Ti2PdPt5 (space group Pbam, No. 55); r2SCAN meta-GGA; ε1 at 633 nm: 17; Im(ε) at 633 nm: 48